DFT results

| formula | system | functional | remark | shortest bond length Ru-Ru [Å] | longest bond length Ru-Ru [Å] | bond length Ru-Si (to the adsorbate) [Å] |
|---|---|---|---|---|---|---|
| Ru(0001) with a quarter monolayer of atomic oxygen adsorbed at hcp hollows in a (2×2) arrangement | surface Ru atom (bonded to 9 Ru, and to Si of the adsorbate; 1.2 Å below the adsorbate-free surface's top heavy atom) beside reacted SiI4 (split into ISi (on O and Ru) and 3 × I (on Ru)), coverage 0.99 per nm² | r²SCAN+rVV10 | other products may be lower | 2.58 | 2.75 | 2.31 |